Relaxed structures from a DFT study of interstitial Zn at the Al core of the 30° Shockley partial in AlP (F-43m)

They can include metastable forms and reference structures, such as a clean host or a free molecule. Learned potentials proposed many of the starting structures, and made any amorphous part.

The defect in the perfect supercell (Al288P288Zn, charge -1), relaxed in r2SCAN:
577
Lattice="20.1282 -18.9771 0 20.1282 18.9771 0 0 0 15.4947" pbc="T T T"
P 15.651 -13.419 0.005
P 22.366 -13.439 -0.001
Al 24.602 -12.651 0
Al 17.893 -12.642 0.002
P 11.182 -10.277 -0.001
P 17.891 -10.271 0
P 24.599 -10.279 0
Al 13.418 -9.483 0
Al 20.128 -9.485 0
Al 26.835 -9.49 0.001
P 13.418 -7.112 -0.001
P 20.127 -7.113 0
P 26.831 -7.118 0.001
Al 8.947 -6.325 -0.001
Al 15.654 -6.323 -0.001
Al 22.363 -6.324 0
Al 29.067 -6.329 0.003
P 8.948 -3.953 -0.001
P 15.655 -3.951 -0.001
P 22.361 -3.953 0
P 29.051 -3.957 0.006
P 35.771 -3.97 0.016
Al 4.48 -3.162 0.002
Al 11.183 -3.161 -0.001
Al 17.891 -3.161 0
Al 24.597 -3.163 0.001
Al 31.277 -3.162 0.021
P 11.183 -0.789 -0.001
P 17.891 -0.789 0
P 24.6 -0.791 0
P 31.304 -0.793 0.003
P 38.03 -0.773 0.016
Al 0.01 0.009 0.007
Al 6.71 0.001 -0.001
Al 13.419 0.002 0
Al 20.128 0 -0.001
Al 26.836 -0.001 0
Al 33.536 0.009 0.005
P 6.71 2.372 0
P 13.419 2.373 0
P 20.128 2.372 0
P 26.839 2.372 -0.001
P 33.547 2.38 0.002
Al 8.946 3.163 0
Al 15.655 3.163 0
Al 22.366 3.161 0
Al 29.076 3.162 0
Al 35.771 3.193 0.02
P 8.944 5.534 0
P 15.655 5.535 0
P 22.366 5.533 -0.001
P 29.075 5.535 -0.001
Al 11.181 6.323 0
Al 17.892 6.325 0
Al 24.602 6.325 -0.001
Al 31.31 6.327 -0.001
P 11.179 8.694 0
P 17.892 8.696 -0.001
P 24.602 8.697 -0.001
Al 13.417 9.483 -0.001
Al 20.13 9.481 0.002
Al 26.838 9.488 -0.001
P 13.412 11.855 -0.001
P 20.132 11.853 0.004
P 26.839 11.86 -0.001
Al 15.65 12.636 0.008
Al 22.366 12.65 0
P 22.373 15.023 0.004
Al 17.952 15.774 0.091
Al 19.009 -15.812 1.936
P 19.009 -13.44 1.936
P 25.719 -13.442 1.937
Al 14.532 -12.639 1.942
Al 21.245 -12.65 1.936
P 14.534 -10.269 1.939
P 21.245 -10.278 1.937
P 27.955 -10.279 1.937
Al 10.064 -9.487 1.936
Al 16.772 -9.483 1.937
Al 23.481 -9.488 1.937
P 10.065 -7.115 1.935
P 16.772 -7.112 1.937
P 23.479 -7.117 1.937
P 30.19 -7.117 1.937
Al 12.3 -6.322 1.936
Al 19.008 -6.323 1.937
Al 25.715 -6.326 1.938
Al 32.426 -6.325 1.936
P 5.597 -3.954 1.937
P 12.301 -3.951 1.935
P 19.008 -3.952 1.936
P 25.709 -3.954 1.94
P 32.419 -3.953 1.939
Al 7.832 -3.162 1.936
Al 14.537 -3.16 1.936
Al 21.244 -3.162 1.937
Al 27.943 -3.163 1.943
Al 34.655 -3.169 1.948
P 1.124 -0.793 1.939
P 7.829 -0.79 1.936
P 14.537 -0.789 1.936
P 21.245 -0.79 1.937
P 27.952 -0.791 1.938
P 34.667 -0.792 1.934
Al 3.36 -0.001 1.937
Al 10.065 0.002 1.936
Al 16.773 0.001 1.936
Al 23.482 -0.001 1.937
Al 30.188 0 1.94
Al 36.903 0.011 1.947
P 3.355 2.372 1.936
P 10.064 2.373 1.936
P 16.773 2.373 1.937
P 23.483 2.371 1.936
P 30.192 2.372 1.937
P 36.898 2.381 1.938
Al 5.591 3.163 1.936
Al 12.3 3.163 1.936
Al 19.01 3.163 1.937
Al 25.719 3.162 1.936
Al 32.427 3.168 1.939
P 12.3 5.535 1.937
P 19.01 5.534 1.936
P 25.72 5.534 1.936
P 32.427 5.54 1.938
Al 7.827 6.326 1.937
Al 14.537 6.326 1.937
Al 21.248 6.321 1.936
Al 27.956 6.326 1.936
P 14.537 8.697 1.937
P 21.25 8.692 1.937
P 27.957 8.697 1.935
Al 10.062 9.488 1.937
Al 16.776 9.484 1.937
Al 23.484 9.487 1.937
P 16.778 11.855 1.94
P 23.486 11.859 1.936
Al 19.02 12.621 1.95
Al 25.722 12.651 1.936
Al 21.277 15.815 1.948
P 19.053 14.992 2.002
P 20.127 -16.605 3.872
Al 22.364 -15.815 3.872
P 15.653 -13.437 3.874
P 22.363 -13.442 3.873
Al 24.6 -12.651 3.873
Al 17.89 -12.65 3.873
P 11.181 -10.276 3.873
P 17.89 -10.277 3.873
P 24.6 -10.279 3.873
Al 13.416 -9.482 3.874
Al 20.127 -9.487 3.874
Al 26.837 -9.489 3.873
P 13.417 -7.111 3.874
P 20.126 -7.116 3.873
P 26.835 -7.117 3.874
Al 8.948 -6.325 3.872
Al 15.654 -6.322 3.874
Al 22.362 -6.326 3.874
Al 29.072 -6.326 3.874
P 8.951 -3.952 3.872
P 15.654 -3.951 3.873
P 22.359 -3.954 3.874
P 29.069 -3.954 3.875
P 35.785 -3.953 3.877
Al 4.486 -3.163 3.877
Al 11.185 -3.16 3.872
Al 17.89 -3.162 3.873
Al 24.594 -3.163 3.876
Al 31.305 -3.161 3.877
P 4.477 -0.791 3.874
P 11.183 -0.788 3.872
P 17.891 -0.789 3.873
P 24.599 -0.791 3.874
P 31.309 -0.789 3.874
P 38.02 -0.793 3.877
Al 0.001 -0.001 3.872
Al 6.713 0.001 3.873
Al 13.419 0.002 3.873
Al 20.128 0 3.873
Al 26.835 0.001 3.875
Al 33.547 -0.001 3.871
P 6.71 2.373 3.873
P 13.419 2.374 3.873
P 20.129 2.371 3.873
P 26.836 2.373 3.873
P 33.545 2.372 3.874
Al 8.946 3.164 3.873
Al 15.656 3.164 3.874
Al 22.366 3.159 3.873
Al 29.073 3.163 3.873
Al 35.78 3.168 3.875
P 8.946 5.536 3.873
P 15.655 5.535 3.874
P 22.367 5.53 3.872
P 29.073 5.535 3.873
Al 11.183 6.327 3.874
Al 17.893 6.322 3.874
Al 24.603 6.323 3.873
Al 31.309 6.328 3.874
P 11.182 8.699 3.873
P 17.894 8.694 3.875
P 24.604 8.695 3.872
Al 13.419 9.489 3.873
Al 20.134 9.476 3.877
Al 26.84 9.487 3.872
P 20.139 11.845 3.883
P 13.419 11.862 3.873
P 26.841 11.86 3.872
Al 22.372 12.646 3.875
Al 15.657 12.651 3.873
P 22.382 15.019 3.882
Al 17.89 15.814 3.895
Al 19.008 -15.814 5.809
P 19.009 -13.442 5.81
P 25.719 -13.442 5.81
Al 21.245 -12.651 5.81
Al 14.534 -12.646 5.809
P 14.534 -10.275 5.809
P 21.245 -10.279 5.81
P 27.955 -10.278 5.81
Al 10.062 -9.486 5.81
Al 16.771 -9.486 5.81
Al 23.481 -9.488 5.81
P 10.064 -7.114 5.81
P 16.771 -7.114 5.81
P 23.48 -7.116 5.81
P 30.192 -7.116 5.81
Al 12.299 -6.32 5.81
Al 19.007 -6.325 5.81
Al 25.716 -6.326 5.81
Al 32.429 -6.324 5.811
P 5.605 -3.955 5.81
P 19.006 -3.953 5.81
P 25.715 -3.954 5.81
P 32.428 -3.952 5.811
P 12.301 -3.949 5.81
Al 7.837 -3.161 5.81
Al 14.537 -3.16 5.81
Al 21.242 -3.162 5.811
Al 27.95 -3.162 5.81
Al 34.665 -3.16 5.81
P 1.12 -0.791 5.81
P 7.831 -0.789 5.81
P 14.537 -0.788 5.81
P 21.244 -0.791 5.81
P 27.954 -0.79 5.81
P 34.663 -0.789 5.81
Al 3.356 0 5.809
Al 10.066 0.002 5.81
Al 16.773 0.001 5.81
Al 23.48 -0.001 5.81
Al 30.191 0.001 5.81
Al 36.898 0 5.811
P 3.354 2.372 5.81
P 10.065 2.374 5.81
P 16.773 2.373 5.81
P 23.483 2.371 5.811
P 30.191 2.373 5.81
P 36.9 2.373 5.81
Al 5.59 3.164 5.81
Al 12.301 3.165 5.81
Al 19.01 3.161 5.81
Al 25.718 3.163 5.811
Al 32.427 3.164 5.81
P 12.301 5.537 5.81
P 19.012 5.532 5.81
P 25.72 5.534 5.81
P 32.427 5.536 5.81
Al 7.827 6.327 5.81
Al 14.537 6.327 5.81
Al 21.249 6.317 5.811
Al 27.955 6.326 5.81
P 14.537 8.699 5.81
P 21.253 8.686 5.81
P 27.956 8.698 5.81
Al 10.063 9.489 5.81
Al 16.775 9.488 5.811
Al 23.487 9.484 5.81
P 16.774 11.86 5.81
P 23.491 11.855 5.81
Al 19.012 12.644 5.81
Al 25.725 12.65 5.81
P 19.02 15.016 5.81
Al 21.255 15.815 5.811
P 20.127 -16.605 7.747
Al 22.364 -15.814 7.747
P 15.653 -13.437 7.745
P 22.364 -13.442 7.747
Al 24.6 -12.652 7.747
Al 17.891 -12.649 7.746
P 11.181 -10.277 7.746
P 17.89 -10.277 7.746
P 24.6 -10.279 7.747
Al 13.416 -9.482 7.745
Al 20.126 -9.488 7.746
Al 26.836 -9.489 7.747
P 13.417 -7.111 7.746
P 20.125 -7.116 7.747
P 26.836 -7.117 7.747
Al 8.948 -6.324 7.747
Al 15.654 -6.323 7.746
Al 22.362 -6.326 7.747
Al 29.072 -6.326 7.747
P 8.95 -3.952 7.748
P 15.654 -3.951 7.747
P 22.36 -3.954 7.746
P 29.069 -3.954 7.746
P 35.786 -3.953 7.744
Al 4.487 -3.163 7.743
Al 11.185 -3.16 7.747
Al 17.89 -3.161 7.747
Al 24.595 -3.163 7.745
Al 31.304 -3.162 7.745
P 4.478 -0.79 7.745
P 11.184 -0.788 7.747
P 17.891 -0.789 7.747
P 24.598 -0.791 7.747
P 31.31 -0.79 7.746
P 38.021 -0.792 7.743
Al 0.001 -0.001 7.748
Al 6.713 0.001 7.746
Al 13.42 0.002 7.747
Al 20.127 0 7.747
Al 26.835 0 7.746
Al 33.548 0 7.749
P 6.71 2.373 7.746
P 13.419 2.374 7.747
P 20.128 2.372 7.748
P 26.837 2.372 7.747
P 33.545 2.373 7.746
Al 8.947 3.164 7.747
Al 15.655 3.163 7.747
Al 22.366 3.16 7.748
Al 29.073 3.163 7.747
Al 35.78 3.167 7.744
P 8.946 5.536 7.747
P 15.655 5.535 7.747
P 22.367 5.53 7.748
P 29.073 5.536 7.747
Al 11.182 6.327 7.747
Al 17.893 6.323 7.747
Al 24.603 6.323 7.748
Al 31.309 6.328 7.745
P 11.183 8.699 7.747
P 17.894 8.694 7.745
P 24.604 8.695 7.748
Al 13.42 9.49 7.748
Al 20.134 9.476 7.744
Al 26.839 9.487 7.747
P 20.139 11.846 7.738
P 13.42 11.863 7.748
P 26.841 11.86 7.748
Al 22.373 12.646 7.745
Al 15.657 12.651 7.748
P 22.383 15.019 7.737
Al 17.891 15.816 7.725
P 19.054 14.994 9.619
Al 19.009 -15.812 9.684
P 19.009 -13.44 9.682
P 25.719 -13.441 9.683
Al 14.532 -12.638 9.677
Al 21.245 -12.65 9.683
P 14.534 -10.269 9.68
P 21.245 -10.278 9.683
P 27.955 -10.279 9.683
Al 10.064 -9.487 9.684
Al 16.772 -9.483 9.681
Al 23.481 -9.488 9.683
P 10.065 -7.115 9.684
P 16.772 -7.112 9.683
P 23.479 -7.116 9.683
P 30.19 -7.117 9.684
Al 12.3 -6.322 9.683
Al 19.008 -6.323 9.683
Al 25.715 -6.326 9.682
Al 32.427 -6.325 9.684
P 5.598 -3.954 9.683
P 12.301 -3.951 9.684
P 19.008 -3.951 9.683
P 25.71 -3.954 9.681
P 32.42 -3.953 9.682
Al 7.832 -3.161 9.684
Al 14.537 -3.16 9.684
Al 21.244 -3.162 9.683
Al 27.943 -3.163 9.678
Al 34.656 -3.168 9.674
P 1.126 -0.793 9.68
P 7.829 -0.79 9.684
P 14.537 -0.789 9.684
P 21.245 -0.79 9.684
P 27.952 -0.791 9.682
P 34.667 -0.792 9.687
Al 3.361 0 9.683
Al 10.065 0.002 9.684
Al 16.773 0.001 9.684
Al 23.482 -0.001 9.684
Al 30.188 0 9.681
Al 36.904 0.011 9.672
P 3.355 2.372 9.683
P 10.064 2.374 9.683
P 16.773 2.373 9.684
P 23.484 2.371 9.685
P 30.192 2.372 9.683
P 36.898 2.381 9.681
Al 5.591 3.164 9.683
Al 12.3 3.164 9.683
Al 19.01 3.163 9.685
Al 25.719 3.162 9.684
Al 32.427 3.168 9.68
P 12.301 5.535 9.683
P 19.011 5.534 9.684
P 25.72 5.534 9.685
P 32.427 5.539 9.681
Al 7.827 6.326 9.684
Al 14.537 6.326 9.684
Al 21.248 6.322 9.684
Al 27.956 6.326 9.684
P 14.538 8.698 9.684
P 21.25 8.693 9.684
P 27.957 8.697 9.684
Al 10.062 9.488 9.684
Al 16.777 9.484 9.682
Al 23.485 9.487 9.684
P 16.779 11.855 9.681
P 23.486 11.859 9.684
Al 19.02 12.623 9.672
Al 25.722 12.651 9.683
Al 21.278 15.816 9.67
Al 17.949 15.772 11.528
P 20.131 -16.597 11.622
Al 22.368 -15.811 11.621
P 15.651 -13.418 11.614
P 22.365 -13.438 11.62
Al 24.601 -12.65 11.62
Al 17.892 -12.643 11.617
P 11.182 -10.277 11.62
P 17.891 -10.271 11.619
P 24.599 -10.279 11.62
Al 13.417 -9.484 11.619
Al 20.128 -9.484 11.62
Al 26.835 -9.49 11.62
P 13.418 -7.112 11.62
P 20.127 -7.113 11.62
P 26.831 -7.118 11.62
Al 8.946 -6.325 11.62
Al 15.655 -6.323 11.62
Al 22.363 -6.324 11.62
Al 29.066 -6.33 11.618
P 8.948 -3.953 11.621
P 15.655 -3.951 11.62
P 22.361 -3.952 11.62
P 29.052 -3.958 11.615
P 35.77 -3.969 11.604
Al 4.48 -3.162 11.618
Al 11.184 -3.161 11.621
Al 17.891 -3.161 11.62
Al 24.597 -3.163 11.62
Al 31.279 -3.161 11.601
P 4.475 -0.79 11.621
P 11.183 -0.789 11.62
P 17.891 -0.789 11.621
P 24.6 -0.791 11.621
P 31.304 -0.793 11.618
P 38.03 -0.773 11.605
Al 0.012 0.01 11.612
Al 6.711 0.001 11.621
Al 13.419 0.001 11.62
Al 20.128 0.001 11.621
Al 26.837 0 11.621
Al 33.535 0.007 11.615
P 6.709 2.373 11.62
P 13.419 2.373 11.621
P 20.129 2.372 11.621
P 26.838 2.372 11.621
P 33.547 2.379 11.617
Al 8.945 3.162 11.62
Al 15.655 3.163 11.621
Al 22.366 3.161 11.621
Al 29.075 3.162 11.621
Al 35.771 3.195 11.599
P 8.945 5.534 11.62
P 15.655 5.535 11.621
P 22.366 5.533 11.621
P 29.075 5.534 11.621
Al 11.182 6.324 11.621
Al 17.892 6.324 11.621
Al 24.602 6.325 11.621
Al 31.311 6.328 11.62
P 11.179 8.695 11.62
P 17.892 8.696 11.622
P 24.602 8.697 11.621
Al 13.416 9.483 11.622
Al 20.13 9.482 11.619
Al 26.839 9.488 11.621
P 13.413 11.855 11.623
P 20.132 11.853 11.616
P 26.838 11.861 11.621
Al 15.651 12.639 11.613
Al 22.366 12.65 11.62
P 22.373 15.023 11.616
Al 19.034 -15.783 13.556
P 19.016 -13.419 13.557
P 25.717 -13.444 13.557
Al 14.533 -12.641 13.557
Al 21.253 -12.64 13.557
P 14.535 -10.271 13.557
P 21.248 -10.27 13.557
P 27.948 -10.285 13.558
Al 10.064 -9.487 13.557
Al 16.773 -9.483 13.557
Al 23.484 -9.484 13.557
P 10.064 -7.115 13.557
P 16.773 -7.112 13.557
P 23.481 -7.113 13.557
P 30.173 -7.13 13.558
Al 32.408 -6.359 13.559
Al 12.3 -6.322 13.557
Al 19.009 -6.323 13.557
Al 25.717 -6.325 13.558
P 5.594 -3.953 13.557
P 12.301 -3.951 13.557
P 19.008 -3.952 13.557
P 25.712 -3.953 13.558
P 32.332 -3.988 13.559
Al 7.829 -3.162 13.557
Al 14.537 -3.16 13.557
Al 21.244 -3.162 13.558
Al 27.946 -3.162 13.558
Al 34.534 -3.212 13.557
Zn 36.881 -2.357 13.557
P 1.115 -0.793 13.557
P 7.829 -0.79 13.557
P 14.537 -0.789 13.557
P 21.246 -0.79 13.558
P 27.954 -0.791 13.558
P 34.646 -0.777 13.557
Al 3.352 -0.001 13.556
Al 10.064 0.001 13.557
Al 16.773 0.002 13.558
Al 23.482 -0.001 13.558
Al 30.191 0 13.558
Al 36.903 0.141 13.559
P 3.355 2.371 13.557
P 10.064 2.373 13.557
P 16.773 2.373 13.558
P 23.484 2.371 13.558
P 30.194 2.371 13.557
P 36.901 2.476 13.556
Al 5.591 3.162 13.557
Al 12.3 3.164 13.558
Al 19.01 3.163 13.557
Al 25.72 3.163 13.558
Al 32.429 3.165 13.557
P 12.3 5.535 13.558
P 19.011 5.534 13.558
P 25.72 5.534 13.557
P 32.428 5.537 13.557
Al 7.824 6.322 13.557
Al 14.537 6.325 13.557
Al 21.247 6.324 13.558
Al 27.956 6.326 13.557
P 14.538 8.697 13.558
P 21.247 8.696 13.558
P 27.957 8.698 13.557
Al 10.056 9.478 13.557
Al 16.773 9.491 13.558
Al 23.483 9.488 13.557
P 16.775 11.864 13.557
P 23.483 11.861 13.558
Al 19.022 12.638 13.557
Al 25.72 12.652 13.557
P 19.036 15.006 13.557
Al 21.264 15.808 13.558
P 20.131 -16.597 15.492
Al 22.369 -15.81 15.493
P 4.474 -0.79 15.493
